DFT results

Compound & Case & Theory & Remark & Result \\
\hline
rocksalt MgO/CaO (111) superlattice & alternating 2 and 2 cation layers, zero-stress cell, space group R$\bar{3}$m, pseudocubic axes a ≤ b ≤ c, single domain, 0 K, constant strain & DFT (PBEsol) & not checked against measurements; r2SCAN+rVV10 misses the rise in permittivity seen in real (Be,Mg)O films & out-of-plane ε$_r$ between E = ±1 MV/cm 13.7; out-of-plane ΔP at E = 1 MV/cm 1.13 μC cm⁻²; dielectric energy density under a field of 1 MV/cm applied normal to the layers 0.56 J/cm³ \\
rutile-based superlattice of TiO$_2$ and ZrO$_2$ layered parallel to the (101) plane & 1 and 3 cation planes in turn, stress-free, space group Pc, the ideal rutile cell's axes, single domain at 0 K and fixed strain & DFT (LDA) & the same calculation in r2SCAN+rVV10 missed its lab check; the cell is polar, so this may be a frozen ferroelectric's response; undoped rutile TiO2 comes out much too soft & out-of-plane ε$_r$ between E = ±1 MV/cm 41.3; P$_{ind}$ at 1 MV/cm along the stacking direction, stiffer sense 3.53 μC cm⁻²; stored electrical energy per unit volume at 1 MV/cm normal to the layers, in the stiffer sense 1.75 J/cm³; induced P at 1 MV/cm across the layers, softer sense 3.61 μC cm⁻²; stored energy density at 1 MV/cm applied perpendicular to the layers, softer field sense 1.80 J/cm³ \\
(110) superlattice composed of the perovskites SrTiO$_3$ and SrSnO$_3$ & m = 1, n = 1 alternating cation planes, zero-stress cell, space group P21, pseudocubic axes with a ≤ b, one domain, 0 K, fixed strain & DFT (PBEsol) & the same calculation in r2SCAN+rVV10 missed its lab check; omits the quantum motion that keeps real SrTiO3 non-polar & out-of-plane ε$_r$ between E = ±1 MV/cm 33.8; out-of-plane ΔP at E = 1 MV/cm 2.90 μC cm⁻²; dielectric energy density under a field of 1 MV/cm applied normal to the layers 1.45 J/cm³ \\
perovskite SrHfO3 with 1 Zn for Hf and 2 Nb for Hf in 8 formula units & lowest arrangement found, stress-free, space group P-1, pseudocubic axes a ≤ b ≤ c, single domain at 0 K and fixed strain & DFT (LDA) & not checked against measurements & large-signal permittivity along b over ±1 MV/cm 37.2; induced polarisation along the b axis at 1 MV/cm 3.20 μC cm⁻²; stored energy density at 1 MV/cm along the b axis 1.60 J/cm³ \\
8-formula-unit KTaO$_3$ perovskite supercell with 2 Nb substituted for Ta & one quasi-random cell, stress-free, space group Cm, pseudocubic axes a ≤ b ≤ c, single domain at 0 K and fixed strain & DFT (PBEsol) & the same calculation in r2SCAN+rVV10 missed its lab check; functionals disagree on how polar it is; seems to include a switch that may be irreversible; the cell is polar, so this may be a frozen ferroelectric's response; the soft mode is very sensitive to the pseudopotentials & large-signal permittivity along b over ±1 MV/cm 191; ΔP$_b$ at 1 MV/cm (stiffer polarity) 9.30 μC cm⁻²; ESD at 1 MV/cm along b (stiffer bias polarity) 3.68 J/cm³; induced polarization along b at 1 MV/cm for the field polarity with the larger response 24.43 μC cm⁻²; volumetric capacitive energy density at 1 MV cm⁻¹ along b, for the field sign giving the larger induced polarization 3.54 J/cm³ \\
rutile TiO$_2$ supercell (8 formula units) containing 2 interstitial H plus 2 In substituting for Ti & lowest arrangement found, stress-free, space group Pm, the ideal rutile cell's axes a ≤ b, single domain at 0 K and fixed strain & DFT (LDA) & the same calculation in r2SCAN+rVV10 missed its lab check; undoped rutile TiO2 comes out much too soft & large-signal permittivity along b over ±1 MV/cm 71.7; ΔP$_b$ at 1 MV/cm (stiffer polarity) 5.59 μC cm⁻²; ESD at 1 MV/cm along b (stiffer bias polarity) 2.68 J/cm³; induced polarization along b at 1 MV/cm for the field polarity with the larger response 6.94 μC cm⁻²; volumetric capacitive energy density at 1 MV cm⁻¹ along b, for the field sign giving the larger induced polarization 3.54 J/cm³ \\
perovskite BaTiO3 with 1 Zn for Ti and 2 Nb for Ti in 8 formula units & lowest arrangement found, stress-free, space group Cm, pseudocubic axes a ≤ b ≤ c, single domain at 0 K and fixed strain & DFT (PBEsol) & the same calculation in r2SCAN+rVV10 missed its lab check; the cell is polar, so this may be a frozen ferroelectric's response & effective dielectric constant along the a axis over a ±1 MV/cm field range 104; P$_{ind}$ at 1 MV/cm along the less polarizable of +a and −a 6.75 μC cm⁻²; ESD at 1 MV/cm along a (stiffer bias polarity) 2.96 J/cm³; dielectric polarisation induced along a by a 1 MV cm⁻¹ field in the higher-permittivity sense 11.47 μC cm⁻²; energy-storage density W at E = 1 MV/cm (E ∥ a, softer sense) 5.20 J/cm³ \\
rock-salt-structured SrO with Sr-site Ba substitution (1 in 16 f.u.) & stress-free, space group Im-3m, pseudocubic axes a ≤ b ≤ c, single domain at 0 K and fixed strain & r2SCAN+rVV10 with PBEsol's Born charges and ε∞ & not checked against measurements & large-signal permittivity along c over ±1 MV/cm 18.5; induced polarization along c at 1 MV/cm 1.55 μC cm⁻²; energy storage density at 1 MV/cm along c 0.77 J/cm³ \\
a (110) superlattice of perovskite BaTiO3 and BaSnO3 & 2 and 2 cation planes in turn, stress-free, space group Pma2, pseudocubic axes a ≤ b, single domain at 0 K and fixed strain & DFT (PBEsol) & the same calculation in r2SCAN+rVV10 missed its lab check; the cell is polar, so this may be a frozen ferroelectric's response & out-of-plane ε$_r$ between E = ±1 MV/cm 36.2; out-of-plane ΔP at E = 1 MV/cm 3.12 μC cm⁻²; dielectric energy density under a field of 1 MV/cm applied normal to the layers 1.56 J/cm³ \\
perovskite BaTiO3 with 1 Al for Ti and 1 Nb for Ti in 8 formula units & lowest arrangement found, stress-free, space group Cm, pseudocubic axes a ≤ b ≤ c, single domain at 0 K and fixed strain & r2SCAN+rVV10 with PBEsol's Born charges and ε∞ & this method missed its lab check; seems to include a switch that may be irreversible; the cell is polar, so this may be a frozen ferroelectric's response & large-signal permittivity along b over ±1 MV/cm 121; ΔP$_b$ at 1 MV/cm (stiffer polarity) 5.60 μC cm⁻²; ESD at 1 MV/cm along b (stiffer bias polarity) 2.62 J/cm³; induced polarization along b at 1 MV/cm for the field polarity with the larger response 15.60 μC cm⁻²; volumetric capacitive energy density at 1 MV cm⁻¹ along b, for the field sign giving the larger induced polarization 6.17 J/cm³ \\
perovskite SrZrO3 with 4 Hf for Zr in 8 formula units & one quasi-random cell, stress-free, space group P-1, pseudocubic axes a ≤ b ≤ c, single domain at 0 K and fixed strain & DFT (PBEsol) & not checked against measurements & effective dielectric constant along the a axis over a ±1 MV/cm field range 35.2; induced dipole moment per unit volume along a at 1 MV/cm 3.03 μC cm⁻²; ESD at 1 MV/cm along a 1.51 J/cm³ \\
anatase-phase TiO$_2$/GeO$_2$ superlattice with (100) interfaces & 3 and 1 cation planes in turn, stress-free, space group Pmma, the ideal anatase cell's axes, single domain at 0 K and fixed strain & DFT (PBEsol) & the same calculation in r2SCAN+rVV10 missed its lab check & out-of-plane ε$_r$ between E = ±1 MV/cm 34.4; out-of-plane ΔP at E = 1 MV/cm 2.95 μC cm⁻²; dielectric energy density under a field of 1 MV/cm applied normal to the layers 1.48 J/cm³ \\